Calculations on the initial uptake of PCl3 with no inhibitor on Ge(100)-(2×1), with one H on each dimer atom versus amorphous SiO2 with 4.1 OH per nm² (precursor at 10 Pa) with transition-state theory on optB88-vdW//r²SCAN+rVV10 (no better than guessing on published processes) (remark: r2SCAN+rVV10 missed its lab check on sticking probabilities; first steps on ideal surfaces, not a film's selectivity; one patch of a glass that a learned potential made; the limits are for a further step that takes 1 s or no time; the slab has a lower form; this approach missed its lab check on selectivity; uptake on H-terminated Ge may be too low) yield a lower limit of log10 of the uptake rate on H-terminated Ge over that on SiO2 (400 °C) of -7.1, a lower limit of log10 of the uptake rate on H-terminated Ge over that on SiO2 (500 °C) of -7.8, a lower limit of log10 of the uptake rate on H-terminated Ge over that on SiO2 (600 °C) of -8.4, a upper limit of log10 of the uptake rate on H-terminated Ge over that on SiO2 (400 °C) of 0.7, a upper limit of log10 of the uptake rate on H-terminated Ge over that on SiO2 (500 °C) of 0.6 and a upper limit of log10 of the uptake rate on H-terminated Ge over that on SiO2 (600 °C) of 0.6.